bare (110) face of tungsten, reaction Hf(MeCp)2Me(OMe) → Hf(MeCp)2(OMe)* + Me* (Hf(MeCp)2Me(OMe) = methoxo(methyl)bis(methylcyclopentadienyl)hafnium) at a full inhibitor layer of ethanol (bound by EtOH → C2H5O* + ½ H2; 6.7 per nm²), less one molecule per cell,, 1.48 nm² periodic slab model
functional: r²SCAN+rVV10
remark: an unconfirmed saddle; the reference layer relaxed to a lower form
reacting Hf-C distance at the transition state: 3.34 Å
reacting C-W distance at the transition state: 3.00 Å

bare (0001) face of ruthenium, reaction Hf(MeCp)2Me(OMe) → Hf(MeCp)2(OMe)* + Me* (Hf(MeCp)2Me(OMe) = methoxo(methyl)bis(methylcyclopentadienyl)hafnium) at a full inhibitor layer of 3-hexyne (bound by hexyne → C6H9* + ½ H2; 3.2 per nm²), less one molecule per cell,, 1.57 nm² periodic slab model
functional: r²SCAN+rVV10
remark: an unconfirmed saddle
reacting Hf-C distance at the transition state: 2.89 Å
reacting C-Ru distance at the transition state: 2.32 Å